DFT results

ωB97X-D3(BJ) gives the gas-phase addition reaction of CrO₂Cl₂ with SiH₂Cl₂ giving CrO(SiH₂ClO)Cl₃ a Hirshfeld charge on Cr in the product of 0.66 e and a Hirshfeld charge on Si in the product of 0.42 e.